Crystal & Symmetry & Case & Theory & Remark & Result \\
\hline
silicon (amorphous, hydrogenated, 10 at.% H, cell formula H$_{12}$Si$_{108}$) & - & one HF molecule, site of lowest insertion energy in one supercell, nearest atom of the unperturbed glass 2.31 Å from its center, tightest contact H–H 1.51 Å & PBE0-D3(BJ) on r2SCAN+rVV10 geometries & not checked against measurements; a learned potential made the glass; for the intact gas, which may also react with the glass & solution energy (from the free gas, negative if bound) -0.29 eV \\
a-Ga-Zn-O (cation ratio Ga:Zn = 5:1) & - & O atom (bonded to 1 Ga and 3 Zn at 1.85 to 2.08 Å), sample 1, generated by quenching, no defect introduced & r2SCAN with semicore states & such values missed their lab check; a learned potential made the glass & quadrupole coupling C_Q of ¹⁷O 2.81 MHz \\
reaction ScO(OH)(g) + e⁻ → Sc(OH)(g) + O⁻(g) & - & - & PBE0-D3(BJ)//ωB97X-D3(BJ) & not checked against measurements & thermochemical threshold energy at 0 K 5.25 eV \\
amorphous indium gallium zinc oxide with an atomic ratio of In:Ga:Zn = 5:1:6 & - & O atom (bonded to 2 In, 1 Ga and 1 Zn; 2.64 Å from the defect) at an O vacancy holding one H (charge -1; as H on metal; the missing O was bonded to 1 In, 1 Ga and 2 Zn; nearest metals Zn at 2.0 Å, In at 2.1 Å, Zn at 2.3 Å, Ga at 2.4 Å and Zn at 2.9 Å) & r²SCAN & not checked against measurements; a learned potential made the glass; it may ionize in a larger cell; metals trap two of the electrons, and in HSE06 such forms are almost never as stable as charge +1; without the cell's charged background, about 0.2 eV higher per unit of positive charge; with the core hole its sign may differ & initial-state O 1s binding-energy shift (relative to its element's mean in the defect-free film) 0.35 eV; initial-state O 1s binding-energy shift (relative to the same atom without the defect) 0.29 eV \\
bare W(110) & - & reaction [C4H10O3P]H* + Ru(EtCp)2 → [C4H10O3P]Ru(EtCp)* + EtCpH (Ru(EtCp)2 = bis(ethylcyclopentadienyl)ruthenium) at a full inhibitor layer of butylphosphonic acid (bound by BuPO3H2 → PC4H10O3* + ½ H2; 5.4 per nm²), less one molecule per cell,, 1.48 nm² cell, gas at 10 Pa & transition-state theory on optB88-vdW//r2SCAN+rVV10 & not checked against measurements; from a constrained structure, not a true saddle; the final products' energy is unknown; the reference layer relaxed to a lower form; with estimated vibrations & log10 of the net rate per site in s⁻¹, ignoring competing reactions (150 °C) -58.2; log10 of the net rate per site in s⁻¹, ignoring competing reactions (250 °C) -47.4; log10 of the net rate per site in s⁻¹, ignoring competing reactions (350 °C) -40.1 \\
single gas-phase pair of neutral Cr and As atoms & - & energy: CM frame, scattering: classical, potential: repulsive part, state: lowest found & scalar-relativistic CCSD(T) & not checked against measurements; less sure, as one determinant describes the pair poorly & momentum-transfer cross section (at 100 eV) 3.76 Å²; momentum-transfer cross section (at 300 eV) 2.30 Å²; momentum-transfer cross section (at 1000 eV) 1.17 Å² \\
fluorinated α-Al$_{2}$O$_{3}$(0001) (15.3 bridging F/nm²) & - & - & HSE06 ΔSCF on r2SCAN+rVV10 geometries & its lab check passed, but had no case like this; its calibration, in a metal, may not carry over & core-level Al 2p3/2 binding energy (interior line, about 3 Å deep, from the vacuum level, calibrated to one measured line) 81.37 eV \\
single Co adatom on 1 ML pseudomorphic Nb/Ta(110) & - & - & RPBE & not checked against measurements; functionals disagree on its spin; the added element's arrangement is assumed & hopping diffusion barrier in the easiest direction 0.421 eV \\
reaction RuI(CO)$_{3}$(g) + e⁻ → Ru(CO)$_{3}$(g) + I⁻(g) & - & - & ωB97M-V//ωB97X-D3(BJ) & not checked against measurements & thermochemical threshold energy at 0 K -0.35 eV \\
SiOCH, modeled as methylated amorphous SiO$_{2}$ with 2.8 Si-CH$_{3}$ and 1.4 OH per nm² & - & reaction O-H* + HfCp(NMe2)3 → O-Hf(NMe2)3* + CpH (HfCp(NMe2)3 = (cyclopentadienyl)tris(dimethylamido)hafnium), cell footprint 1.45 nm² & ωB97M-V//r2SCAN+rVV10 & not checked against measurements; one patch of a glass that a learned potential made; the slab may have a lower form & reaction energy (from the separated reactants to the separated products) -0.74 eV \\
h-BN-like GaN with 33.3% La substitution on the cation sublattice, layers constrained to be planar & - & wz (0001) in-plane lattice, ε$_{∥}$ = +1%, 1 SQS, Ga$_{32}$La$_{16}$N$_{48}$ & LDA & not checked against measurements & lattice constant a 3.428 Å; lattice constant c 5.754 Å \\
free-standing (211) slab of antipolar orthorhombic (Pbca) Hf$_{0.5}$Zr$_{0.5}$O$_{2}$ with 5 cation layers & - & indices based on a 10.0 × 5.2 × 5.1 Å unit cell, layered Hf/Zr ordering, bare surfaces & r2SCAN+rVV10 & this method missed its lab check & change from the bulk in the spacing between cation layers 1 and 2 (counted from the face with the higher vacuum level) 0.3 %; change from the bulk in the spacing between cation layers 2 and 3 (counted from the face with the higher vacuum level) 0.1 %; change from the bulk in the spacing between cation layers 3 and 4 (counted from the face with the higher vacuum level) 0.1 %; change from the bulk in the spacing between cation layers 4 and 5 (counted from the face with the higher vacuum level) 0.3 % \\
H-terminated Si(110) (one H per surface Si atom) & - & etch step (*Si)(*SiH)2SiF + H2O(g) → (*Si)(*SiH)SiF(OH) + *SiH2 (H2O breaking the Si-Si chain bond), computational cell spanning 1.25 nm² in the surface plane & r2SCAN+rVV10 & its k-points omit Γ, so the gap may be too wide & highest occupied level of the slab (before the step, relative to vacuum) -5.45 eV; lowest unoccupied level of the slab (before the step, relative to vacuum) -3.37 eV \\
ordered Ga$_{0.125}$Al$_{0.875}$N & No. 8 & phosphorus substituting for aluminum, ordered alloy, Wyckoff position 4b, coordinated by 4 N at an average distance of 1.89 Å & HSE06 & - & distance from the P atom to its nearest neighbour, N (charge +2) 1.68 Å; displacement of the P atom from the lattice site (charge +2) 0.01 Å; distance from the P atom to its nearest neighbour, N (charge 0) 1.76 Å; displacement of the P atom from the lattice site (charge 0) 0.09 Å; distance from the P atom to its nearest neighbour, N (charge -2) 1.82 Å; displacement of the P atom from the lattice site (charge -2) 0.58 Å \\
interstitial O in a non-crystalline In-Ga-Zn mixed oxide (In:Ga:Zn = 1:1:4 by moles of metal) & - & at a site where it rests at charge 0 as a peroxide ion, with O bonded to Zn at 2.03 Å, Zn at 2.10 Å, Zn at 2.11 Å, and O bonded to Zn at 1.96 Å, In at 2.26 Å, Fermi level at the conduction band minimum, against ½O2 & HISS & a learned potential made the glass; not checked against measurements, and a related check on crystals missed; one site in one model & formation energy (charge 0) 0.58 eV; formation energy (charge -2) -1.69 eV \\
Ge & - & divacancy (V2), at the measured lattice, charge -1, spin 1/2, about Cs symmetry, nucleus: Ge with 4 Ge at 2.45 to 2.50 Å, 2.5 Å from the atom with the most spin, mean of 2 alike, the lower in isotropic coupling's size of 2 such & r2SCAN on HSE06 geometries & this charge is never the stable one; may be spin-contaminated & net spin on the atom (in its Voronoi cell) 0.021 electrons \\
polar orthorhombic (Pca21) Hf0.5Zr0.5O2 with Al on 12.5% of the cation sites and compensating vacancies on 3.12% of the O sites & - & stress-free, one quasi-random Hf14Zr14Al4O62 cell, single domain, axis 1 the long one and 3 along the polarization as counted from fluorite & r2SCAN+rVV10 & not checked against measurements; the polar phase is strongly distorted; a more distorted form of the stress-free polar phase is lower; linear only in small strains & piezoelectric constant e33 -3.07 C/m²; piezoelectric constant e31 -1.20 C/m²; piezoelectric constant e32 -1.51 C/m²; piezoelectric constant e15 -0.04 C/m²; piezoelectric constant e24 0.73 C/m² \\
the reaction SiH3* → SiH2* + H* on Si-terminated C49-TiSi2(021) (axes a < c < b) & - & - & harmonic transition-state theory on RPBE//rev-vdW-DF2 & - & log10 of the forward rate constant in s⁻¹ (200 °C) 7.4; log10 of the forward rate constant in s⁻¹ (300 °C) 8.4; log10 of the forward rate constant in s⁻¹ (400 °C) 9.1; log10 of the backward rate constant in s⁻¹ (300 °C, per site at unit coverages) 8.7 \\
gas-phase reaction AlH3(NMe3) + HF → AlH2F(NMe3) + H2 & - & - & r2SCAN-D4//PBE0-D3(BJ) & not checked against measurements; the reactants first form a complex; the barrier from the reactants' complex may be much higher & activation enthalpy at 298 K (one step, from separated reactants) -20.2 kJ/mol \\
the gas-phase dissociation TiF2Cl → TiF2 + Cl & - & - & ωB97M-V//ωB97X-D3(BJ) & not checked against measurements & bond dissociation energy at 0 K 4.75 eV \\
first intermediate in the aqueous cleavage of the Si-N bond of Si(NH2)F2-NHSiH3 (a cluster model of silicon nitride) by F⁻ & - & 3 further explicit waters, etchant at 1 mol/L, associative path; at this point: adduct & B3LYP-D4/C-PCM & - & Si-N distance (bond to the leaving group) 1.725 Å; Si-O distance (new bond) 1.862 Å; angle between the new bond and the bond to the leaving group 89 degrees \\
amorphous indium gallium zinc oxide with an atomic ratio of In:Ga:Zn = 3:1:1 & - & O atom (bonded to 1 In and 2 Ga; 3.67 Å from the defect) at interstitial H (charge -1; as a hydroxyl; nearest metals Ga at 2.4 Å, Zn at 2.7 Å, Ga at 2.8 Å, Zn at 2.8 Å and Zn at 3.0 Å) & HSE06 on r2SCAN geometries & such values missed their lab check; a learned potential made the glass; it may ionize in a larger cell; metals trap two of the electrons, and in HSE06 such forms are almost never as stable as charge +1; includes a lasting rearrangement of the glass & quadrupole coupling C_Q of ¹⁷O 5.29 MHz \\
Se-site Cl in free-standing 1T-ZrSe$_{2}$ single layer & - & - & dielectric-dependent range-separated hybrid r2SCAN & a shallow level, mostly set by the cell's size; depends on the cell's size; such values missed their lab check & transition level above valence band (+1/0) 1.30 eV; transition level below conduction band (+1/0) 0.52 eV; transition level relative to the vacuum level (+1/0) -5.19 eV \\
m-ZrO$_{2}$ & - & complex formed by hydrogen at an interstitial site and hydrogen at an interstitial site, energetically preferred configuration in each charge state & HSE06 & the pair may not be bound; not checked against measurements & transition level above the valence band top at a hydrostatic volume change of -1.5% (+2/0) 3.559 eV; transition level above the valence band top at a hydrostatic volume change of +1.5% (+2/0) 3.540 eV; transition level above the valence band top at -2% biaxial strain in the (001) plane (+2/0) 3.586 eV; transition level above the valence band top at -1% strain under uniaxial stress along [100] (+2/0) 3.559 eV; transition level above the valence band top at +1% strain under uniaxial stress along [100] (+2/0) 3.514 eV \\